| Formula | Functional | Highest principal refractive index at 450 nm |
|---|---|---|
| rutile-type zirconium oxide | r²SCAN with the gap of HSE06, with independent particles | 2.22 |